Calculated properties

Q: What does r²SCAN give for F in an interstitial position next to F in an interstitial position (F$_\text{i}$–F$_\text{i}$) in m-HfO$_{2}$ (q = -2)?
A: The O Bader charge averaged over 2 atoms located 1.3 Å from the center of the defect is -1.34 e, the Hf Bader charge averaged over 2 atoms located 3.3 Å from the center of the defect is 2.66 e, the O Bader charge averaged over 2 atoms located 3.4 Å from the center of the defect is -1.29 e, the Hf Bader charge averaged over 2 atoms located 5.0 Å from the center of the defect is 2.66 e, the O Bader charge averaged over 2 atoms located 5.1 Å from the center of the defect is -1.29 e and the Hf Bader charge averaged over 2 atoms located 5.2 Å from the center of the defect is 2.66 e.